Q: What does DFT (PBE) give for Fe₃CoMnNi (P4mm, tetragonal) (remark: doubtful)?
A: The average DOS within approximately ±0.2 eV of the Fermi level is 1.115 states/eV per atom, the electron spin polarization in an energy window around E_F is 9.96 % and the maximum atom-resolved spin moment is 2.224 μB.